Crystal, Case, Functional, Remark, Result
Zn-for-Mo substitution in a freestanding 2H-phase MoS2 monolayer, -, HSE06, -, q_max (stable charge states) 1 e; lowest stable charge state -1 e
diamond (carbon), substitutional aluminum impurity, HSE06, not checked against measurements, highest thermodynamically stable charge state 1 e; minimum stable charge state -1 e